scheelite LiYF4, evaluated at temperature T = 300 K / r2SCAN / frequency at 50% cumulative lattice thermal conductivity: 57 cm^-1 / frequency at 90% cumulative lattice thermal conductivity: 188 cm^-1
Th2O(PO4)2 (Cmce), evaluated at temperature T = 300 K / r2SCAN / frequency at 50% cumulative lattice thermal conductivity: 46 cm^-1 / frequency at 90% cumulative lattice thermal conductivity: 166 cm^-1